Computed values

r2SCAN+rVV10 gives BaCl4 (P-1, No. 2) an energy offset between the first and second valence bands of 0.12 eV.